tetragonal Ga7MgBa2 (P-4m2, no. 115), Sn dopant on a Mg site (Sn(Mg)), site fraction 1/4 by SCAN+rVV10 (remark: doubtful: it includes the strain energy of another functional's geometry) → substitution energy -0.16 eV
orthorhombic ordered Cd0.25Hg0.25Zn0.5Se (Pmm2, no. 25), Li dopant on a Hg site (Li(Hg)), site fraction 1/4 by r2SCAN → lattice constant a 4.114 Å, lattice constant b 8.228 Å, lattice constant c 5.983 Å, mean distance from the doped site to its 4 nearest neighbours 2.513 Å, change in volume per atom -1.775 %
Nb2GaC (R3m), neutral Nb vacancy (site 1 of 2), 28-atom cell, from the pure elements by r2SCAN → defect formation energy 3.56 eV
AgPd6Fe2, (001) film, thickness t ≈ 8 Å (ordered-cell indices), Mn substitution at the outermost Fe sites by PBEsol → net moment 1.10 μB/atom
hexagonal HgCaO2 (P63/mmc, no. 194), La dopant on a Ca site (La(Ca)), site fraction 1/8 by optB88-vdW → calculated widest gap near the Fermi level 2.260 eV, calculated gap between filled and empty levels 0.000 eV
Ni4AuIn (F-43m), neutral Ni vacancy, 24-atom cell by r2SCAN (remark: doubtful) → spin polarisation near the Fermi level -42.65 %, net spin moment of the cell 7.07 μB
tetragonal NiFe2As (I4/mmm, no. 139) by r2SCAN → lattice constant a 3.529 Å, lattice constant c 7.816 Å
Ti2Te3 (C2/m), (001) surface, 17.3 Å film by HSE06 → calculated smallest direct gap 0.446 eV